First-principles data

crystal	symmetry	functional	remark	ΔE relative to Fm3̄m [meV atom⁻¹]
ZrS₂	P4₂/nmc, no. 137	PBE+D2	doubtful: it includes the strain energy of another functional's geometry	-64.53